Formula  Symmetry  Method  Result
BaLa₂MnS₅  I4/mcm  r²SCAN  net moment 0.00 μB/atom
CaCu₂F₇  C2/c  r²SCAN  volume 13.8 Å³/atom
Sr₂RuO₃Br  Pmc2₁  r2SCAN+rVV10  density 5.78 g/cm³; energy above competing phases 399 meV/atom; cohesive energy 4.89 eV/atom; states at Fermi level 0.07 per eV per atom
Ta₄ReSi₃  I4/mcm  r²SCAN  volume 15.2 Å³/atom